DFT results

At the PET-OMat-S (machine-learned potential) level, FeSiSm (space group P4/nmm) shows a formation energy of -0.60 eV/atom.

At the PBEsol level, Cu2B2S3Se (space group Pc) shows a formation energy of -0.34 eV/atom.